Within r²SCAN+rVV10, triclinic MnOs2O8 [P-1] is found to have an occupation n_3d per Mn atom of 5.0, a manganese 3d band centre (filled states only, valence band top at zero) of -3.05 eV, an occupation n_5d per Os atom of 4.9, an osmium 5d band centre (filled states only, valence band top at zero) of -6.48 eV, an occupation n_2p per O atom of 4.7 and an oxygen 2p band centre (filled states only, valence band top at zero) of -4.83 eV.
Within r²SCAN+rVV10, monoclinic Ta2NbSe6 [C2/m] is found to have a tantalum electric field gradient (Vzz) of -14.7 ×10²¹ V/m², a Ta quadrupolar asymmetry parameter ηQ of 0.11, an absolute value of eQV_zz/h at the tantalum nucleus of 1127 MHz, a highest Ta NQR frequency of 241 MHz, a niobium electric field gradient (Vzz) of -6.32 ×10²¹ V/m² and a Nb quadrupolar asymmetry parameter ηQ of 0.70.
orthorhombic Y4PtSe3 [Cmmm] was studied in r2SCAN, where its average interband ε₂ between 800 and 2500 nm equals 19.
PbCr5Se8 [C2/m] was studied in r2SCAN, where its DOS(EF) (with SOC) equals 0.19 per eV per atom.
Within r2SCAN, Ti4Rh3 [R-3] is found to have a DOS at EF of 0.90 per eV per atom.
Within r2SCAN, orthorhombic Ti4Mo3Rh [Pmmm] is found to have an interband imaginary permittivity ε″ at 3 eV of 19 and an interband imaginary permittivity ε″ at 5 eV of 12.
rhombohedral Pd12Cu6Ge [R-3] was studied in r2SCAN, where its mean Bader basin volume V_Bader of Pd equals 15.2 Å^3, its mean Bader basin volume V_Bader of Cu equals 11.4 Å^3 and its mean Bader basin volume V_Bader of Ge equals 13.1 Å^3.
Within r²SCAN+rVV10 shifted to the HSE06 gap, orthorhombic CsLaHgTe3 [Cmcm] is found to have an index of refraction along a at a wavelength of 589 nm of 3.07, a refractive index at 589 nm for light polarized along b of 2.91 and a refractive index at 589 nm for light polarized along c of 3.21.